DFT results

tetragonal LuPaO4 in #123 was studied in r²SCAN, where its formation energy from the elements equals -3.98 eV atom⁻¹.
Within GGA-PBE, cubic CaMn7O12 in #204 is found to have a formation energy from the elements of -1.80 eV atom⁻¹.
orthorhombic PbLuCuSe3 in #63 was studied in rev-vdW-DF2, where its formation energy from the elements equals -0.99 eV atom⁻¹.
Within HSE, tetragonal PbPtF4 in #140 is found to have a formation energy from the elements of -1.80 eV atom⁻¹.
Within r²SCAN, monoclinic Ra2CePaO6 in #12 is found to have a formation energy from the elements of -3.52 eV atom⁻¹.
SrLaCrTcO6 in R3 was studied in r²SCAN, where its formation energy from the elements equals -2.79 eV atom⁻¹.
monoclinic LiAsTeS in #11 was studied in r2SCAN+D4, where its formation energy from the elements equals -0.59 eV atom⁻¹.
rhombohedral La3SnSe3 in #161 was studied in r2SCAN+rVV10, where its formation energy from the elements equals -1.90 eV atom⁻¹.
rhombohedral TlLaOSe in #166 was studied in r²SCAN, where its formation energy from the elements equals -2.28 eV atom⁻¹.
monoclinic Na3Cr3Ti2O10 in #8 was studied in r²SCAN, where its formation energy from the elements equals -2.64 eV atom⁻¹.
monoclinic GdPdPt3 in #5 was studied in r²SCAN, where its formation energy from the elements equals -0.82 eV atom⁻¹.
orthorhombic Sr2ZnSb2 in #72 was studied in GGA-PBE, where its formation energy from the elements equals -0.85 eV atom⁻¹.
Within r2SCAN0, orthorhombic LiYF4 in #63 is found to have a formation energy from the elements of -4.08 eV atom⁻¹.
Within GGA-PBE, CeRh3 in Pm-3m is found to have a formation energy from the elements of -0.61 eV atom⁻¹.
Mn2Sb2O7 in Fd-3m was studied in r²SCAN, where its formation energy from the elements equals -1.68 eV atom⁻¹.
monoclinic Se6Br2 in #5 was studied in r2SCAN+rVV10, where its formation energy from the elements equals -0.01 eV atom⁻¹.
Within r²SCAN, rhombohedral SrCd(CO3)2 in #148 is found to have a formation energy from the elements of -1.96 eV atom⁻¹.
rhombohedral W8Os2C7 in #166 was studied in GGA-PBEsol, where its formation energy from the elements equals -0.14 eV atom⁻¹.
Within r²SCAN, tetragonal Ta2FeB2 in #127 is found to have a formation energy from the elements of -0.72 eV atom⁻¹.
cubic TaFe in #221 was studied in r²SCAN, where its formation energy from the elements equals -0.05 eV atom⁻¹.
LuSF in P4/nmm was studied in r²SCAN, where its formation energy from the elements equals -3.23 eV atom⁻¹.
Within HSE, rhombohedral RbCu2P in #166 is found to have a formation energy from the elements of -0.29 eV atom⁻¹.
Within r²SCAN, tetragonal Mg2TiNbSn2 in #115 is found to have a formation energy from the elements of -0.22 eV atom⁻¹.
RbSbO3 in R-3 was studied in optB86b-vdW, where its formation energy from the elements equals -1.70 eV atom⁻¹.